Calculated properties

With PBE0-D3(BJ)//ωB97X-D3(BJ), we obtain for the gas-phase dissociative electron attachment e⁻ + GeMe2I2 → GeMe2I + I⁻ (remark: not checked against measurements) a minimum energy thermochemically required for the reaction at 0 K of -0.05 eV.